DFT results

PBE+D3(BJ) gives In3GaSe4 (Pm) an average interlayer spacing of 8.218 angstrom.
DFT-PBE predicts that an AsGa₂N(112̄0) slab (P3m1, trigonal) (3.6 Å film) has an ionization potential (IP) of 5.26 eV.
PET-OMat-S (machine-learned potential) predicts that ordered InP₀.₆As₀.₄ (I4̄m2, tetragonal) has a V/N of 27.7 Å3/atom.
DFT (LDA) gives Na4Ta3NbO12 (Im-3m) a formation energy per atom of -2.91 eV atom⁻¹.
DFT-PBEsol predicts that an AlTi(001) slab (C2/m, monoclinic) (13.0 Å film) has a density of states N(E) averaged over approximately EF ± 0.2 eV of 0.867 states/eV per atom.
PET-MAD-S 1.6 (machine-learned potential) predicts that BrIn (Cmcm, orthorhombic) has a formation energy per atom of -0.86 eV atom⁻¹. In experiments on BrIn (Cmcm), the formation enthalpy is -175.3 kJ/mol (298 K).
DFT (LDA) gives a 2D slab of CGe (P6₃/mmc, hexagonal) (5 layers) a conduction band minimum below the vacuum level of 4.42 eV.
SevenNet-l3i5 (machine-learned potential) predicts that AsO₅Sb (C2/c, monoclinic) has a polycrystalline shear modulus in the Voigt-Reuss-Hill approximation of 38.17 GPa, a Hill-averaged Young's modulus of 97.82 GPa, a highest Γ-point phonon frequency of the simulation cell of 868.9 cm⁻¹, a Poisson's ratio (Voigt–Reuss–Hill average) of 0.281, a longitudinal wave speed cL in a polycrystal of 5.175 km s⁻¹ and a vt (polycrystal) of 2.854 km s⁻¹.
DFT (LDA) gives a 2D slab of Se₂Te₂TiZr (Pm, monoclinic) (1 layer) (remark: doubtful: it includes the strain energy of another functional's geometry) a formation energy per atom of -0.98 eV atom⁻¹.
DFT-PBE gives Ge₂NiPd (Pmn2₁, orthorhombic) a lattice parameter a of 3.567 angstrom, a b-axis lattice constant of 5.621 angstrom, a lattice constant c of 6.087 angstrom, a mass density of 8.448 g/cm3, a mean nearest-neighbour (NN) spacing of 2.440 angstrom and a shortest interatomic distance d_min of 2.430 angstrom.
DFT-PBEsol gives neutral Oᵢ in parascandolaite (F₃KMg) (40-atom cell) a maximum displacement of a host atom from its unrelaxed position of 1.111 angstrom.
DFT (LDA) predicts that an ordered MnSi₀.₅Ge₀.₅(100) slab (P2₁, monoclinic) (9.2 Å film) has a density of states N(E) averaged over approximately EF ± 0.2 eV of 0.727 states/eV per atom, a spin polarisation in the vicinity of the Fermi level of -21.09 % and a largest single-site spin moment (m_max) of 2.684 μ_B.
revPBE gives tetragonal HfO₂ a formation energy per atom of -3.33 eV atom⁻¹. In experiments on HfO2 (phase not stated), the formation enthalpy is -271 kcal/mol (298 K).
DFT-PBE predicts that N_O (site 2 of 3) in thortveitite-type As₂Cd₂O₇ (C2/m, monoclinic) (1 in 21) has a net magnetic moment of the simulation cell (spin only) of 1 μ_B and a largest single-site spin moment (m_max) of 0.489 μ_B.
DFT (LDA) gives ordered Bi₂S₀.₅Se₂.₅ (C2/m, monoclinic) a polycrystalline shear modulus in the Voigt-Reuss-Hill approximation of 27.93 GPa and a Hill-averaged Young's modulus of 69.56 GPa.
DFT-PBEsol gives GeIrPtSi (P2₁/m, monoclinic) a V/N of 15.2 Å3/atom.
DFT (LDA) predicts that N_O in CaCl2-type GeO₂ (under -1% of biaxial strain in the (100) plane, 1 in 16) has a net magnetic moment of the simulation cell (spin only) of 1 μ_B and a largest single-site spin moment (m_max) of 0.682 μ_B.
DFT (LDA) predicts that a 2D slab of HfSSe (P2₁/m, monoclinic) (2 layers) has a conduction band minimum below the vacuum level of 5.40 eV.
DFT-PBEsol gives O₃RuTi (R3c, rhombohedral) a formation energy per atom of -2.09 eV atom⁻¹.
DFT (r2SCAN) predicts that a sheet of HfZrP2ICl has an ionization potential (IP) of 5.80 eV.
PET-OMat-S (machine-learned potential) gives neutral Ti_Ta in Re₂TaTi (Fm3̄m, cubic) (32-atom cell, from the pure elements) an E_form of 0.23 eV.
PET-OMat-S (machine-learned potential) gives the (100) surface of CoNiSi2 (Pmn21) (7.9 Å film) a surface formation energy of 1.91 J m⁻².
PBE+D3(BJ) predicts that Br_Se (site 2 of 7) in ordered WS₀.₂₅Se₁.₇₅ (P3m1, trigonal) (1 in 21) has a lattice parameter a of 3.257 angstrom, a lattice constant c of 25.45 angstrom, an average of the 3 shortest interatomic distances from the doping site of 2.626 angstrom and a per-atom volume change ΔV/V0 of -0.285 %.
DFT-PBEsol gives a neutral Al vacancy (next to 2 As and 2 Sb) in Al5PSbAs3 (P1) (30-atom cell, from the pure elements) an E_form of 2.60 eV.